Simulation summary

PET-MAD-S 1.6 (machine-learned potential) predicts that YPdBC (No. 129) has a single-crystal elastic constant C44 of 70.14 GPa, a νH of 0.266, a polycrystalline longitudinal elastic wave velocity vl of 6.207 km s⁻¹, a S-wave velocity of the polycrystalline material of 3.506 km s⁻¹ and a Debye temperature ΘD from the average sound velocity of 486.6 K.
SevenNet-l3i5 (machine-learned potential) predicts that YTi2Ni9 (No. 166) has a single-crystal elastic constant C44 of 59.38 GPa, a frequency of the highest optical mode at Γ in the computed cell of 362.4 cm⁻¹, a νH of 0.333, a polycrystalline longitudinal elastic wave velocity vl of 5.930 km s⁻¹, a S-wave velocity of the polycrystalline material of 2.968 km s⁻¹ and a Debye temperature ΘD from the average sound velocity of 422.9 K.
PBEsol predicts that Sr2NH (P-3m1) has a single-crystal elastic constant C44 of 15.45 GPa, a νH of 0.242, a polycrystalline longitudinal elastic wave velocity vl of 4.241 km s⁻¹, a S-wave velocity of the polycrystalline material of 2.473 km s⁻¹ and a Debye temperature ΘD from the average sound velocity of 306.3 K.
SevenNet-0 (machine-learned potential) predicts that InGaNAs (No. 156) has a single-crystal elastic constant C44 of 20.38 GPa, a νH of 0.339, a calculated Vickers hardness (empirical relation) of 3.546 GPa, a polycrystalline longitudinal elastic wave velocity vl of 4.116 km s⁻¹, a S-wave velocity of the polycrystalline material of 2.032 km s⁻¹ and a Debye temperature ΘD from the average sound velocity of 250.4 K.
MACE-MPA-0 (machine-learned potential) gives Hf6MnAs2 (No. 189) a single-crystal elastic constant C44 of 91.77 GPa, a νH of 0.316, a polycrystalline longitudinal elastic wave velocity vl of 4.215 km s⁻¹, a S-wave velocity of the polycrystalline material of 2.187 km s⁻¹ and a Debye temperature ΘD from the average sound velocity of 273.8 K.
rev-vdW-DF2 gives AlSCl (No. 156) a single-crystal elastic constant C44 of 5.38 GPa and a νH of 0.273.
MACE-MPA-0 (machine-learned potential) predicts that PtNiCu2 (No. 99) has a single-crystal elastic constant C44 of 102.9 GPa, a νH of 0.321, a polycrystalline longitudinal elastic wave velocity vl of 4.625 km s⁻¹, a S-wave velocity of the polycrystalline material of 2.375 km s⁻¹ and a Debye temperature ΘD from the average sound velocity of 339.0 K.
PET-OMat-S (machine-learned potential) gives Rh3NiGa2 (No. 123) a single-crystal elastic constant C44 of 88.38 GPa, a νH of 0.339, a polycrystalline longitudinal elastic wave velocity vl of 5.221 km s⁻¹, a S-wave velocity of the polycrystalline material of 2.579 km s⁻¹ and a Debye temperature ΘD from the average sound velocity of 361.4 K.
SevenNet-0 (machine-learned potential) gives aluminum sulfide (No. 109) a single-crystal elastic constant C44 of 16.89 GPa, a νH of 0.266, a polycrystalline longitudinal elastic wave velocity vl of 4.978 km s⁻¹, a S-wave velocity of the polycrystalline material of 2.810 km s⁻¹ and a Debye temperature ΘD from the average sound velocity of 319.3 K.
PET-OMat-S (machine-learned potential) predicts that ScRhAu2 (I-4m2) has a single-crystal elastic constant C44 of 65.16 GPa, a νH of 0.337, a polycrystalline longitudinal elastic wave velocity vl of 4.024 km s⁻¹, a S-wave velocity of the polycrystalline material of 1.993 km s⁻¹ and a Debye temperature ΘD from the average sound velocity of 258.7 K.
PET-MAD-S 1.6+D3(BJ) (machine-learned potential) gives Cd3HgS2Se2 (R3m) a single-crystal elastic constant C44 of 10.99 GPa, a νH of 0.388, a polycrystalline longitudinal elastic wave velocity vl of 3.494 km s⁻¹, a S-wave velocity of the polycrystalline material of 1.496 km s⁻¹ and a Debye temperature ΘD from the average sound velocity of 168.2 K.
PBEsol predicts that CdZn3Se2Te2 (No. 156) has a single-crystal elastic constant C44 of 17.30 GPa, a νH of 0.325, a polycrystalline longitudinal elastic wave velocity vl of 3.739 km s⁻¹, a S-wave velocity of the polycrystalline material of 1.906 km s⁻¹ and a Debye temperature ΘD from the average sound velocity of 213.2 K.
PET-MAD-S 1.6 (machine-learned potential) gives BeCu2Br4 (No. 121) a single-crystal elastic constant C44 of 19.24 GPa, a νH of 0.318, a polycrystalline longitudinal elastic wave velocity vl of 3.106 km s⁻¹, a S-wave velocity of the polycrystalline material of 1.604 km s⁻¹ and a Debye temperature ΘD from the average sound velocity of 185.8 K.
PET-OMat-S (machine-learned potential) predicts that LaScAl2 (No. 123) has a single-crystal elastic constant C44 of 61.33 GPa and a νH of 0.282.
GFN1-xTB (tight binding) predicts that LiCuAg2Cl4 (No. 121) has a single-crystal elastic constant C44 of 9.04 GPa, a frequency of the highest optical mode at Γ in the computed cell of 347.9 cm⁻¹, an energy relative to the composition-weighted average of LiAg3Cl4 and LiCu3Cl4 in their I-42m forms of -0.661 meV/atom, a νH of 0.423, a polycrystalline longitudinal elastic wave velocity vl of 3.579 km s⁻¹ and a S-wave velocity of the polycrystalline material of 1.304 km s⁻¹.
PET-OMat-S (machine-learned potential) predicts that Zr3NbCo8 (No. 160) has a single-crystal elastic constant C44 of 75.74 GPa and a νH of 0.297.
HSE06 predicts that AlSiS3 (No. 162) has a single-crystal elastic constant C44 of 39.63 GPa, a νH of 0.234, a polycrystalline longitudinal elastic wave velocity vl of 7.273 km s⁻¹, a S-wave velocity of the polycrystalline material of 4.284 km s⁻¹ and a Debye temperature ΘD from the average sound velocity of 527.7 K.
MACE-MPA-0 (machine-learned potential) predicts that Ru3Rh2Co5 (P3m1) has a single-crystal elastic constant C44 of 97.35 GPa and a νH of 0.281.
PBEsol predicts that In4PAs2Sb (No. 121) has a single-crystal elastic constant C44 of 34.49 GPa, a νH of 0.295, a calculated Vickers hardness (empirical relation) of 3.899 GPa, a polycrystalline longitudinal elastic wave velocity vl of 4.029 km s⁻¹, a S-wave velocity of the polycrystalline material of 2.173 km s⁻¹ and a Debye temperature ΘD from the average sound velocity of 235.3 K.
PET-OMAD-S (machine-learned potential) gives BeCu2Cl4 (No. 121) a single-crystal elastic constant C44 of 20.57 GPa, a νH of 0.328, a polycrystalline longitudinal elastic wave velocity vl of 3.877 km s⁻¹, a S-wave velocity of the polycrystalline material of 1.960 km s⁻¹ and a Debye temperature ΘD from the average sound velocity of 243.5 K.
PET-OMAD-S (machine-learned potential) predicts that Hf6HgPb2 (P-62m) (remark: doubtful: it relaxed to a cell whose proportions differ from the given one's by over 8%) has a single-crystal elastic constant C44 of 65.79 GPa, a frequency of the highest optical mode at Γ in the computed cell of 165.7 cm⁻¹, a νH of 0.371, a polycrystalline longitudinal elastic wave velocity vl of 3.266 km s⁻¹, a S-wave velocity of the polycrystalline material of 1.479 km s⁻¹ and a Debye temperature ΘD from the average sound velocity of 177.7 K.
HSE06 gives CaPt3Al2 (No. 191) a single-crystal elastic constant C44 of 70.72 GPa, a νH of 0.269, a polycrystalline longitudinal elastic wave velocity vl of 4.833 km s⁻¹, a S-wave velocity of the polycrystalline material of 2.718 km s⁻¹ and a Debye temperature ΘD from the average sound velocity of 345.9 K.
SevenNet-0 (machine-learned potential) predicts that Cu2SnP2 (No. 164) has a single-crystal elastic constant C44 of 25.84 GPa, a νH of 0.375, a polycrystalline longitudinal elastic wave velocity vl of 5.003 km s⁻¹, a S-wave velocity of the polycrystalline material of 2.238 km s⁻¹ and a Debye temperature ΘD from the average sound velocity of 290.9 K.
MACE-MPA-0 (machine-learned potential) predicts that Zr3NbC2N2 (No. 166) has a single-crystal elastic constant C44 of 182.2 GPa, a νH of 0.259, a polycrystalline longitudinal elastic wave velocity vl of 8.223 km s⁻¹, a S-wave velocity of the polycrystalline material of 4.688 km s⁻¹ and a Debye temperature ΘD from the average sound velocity of 674.4 K.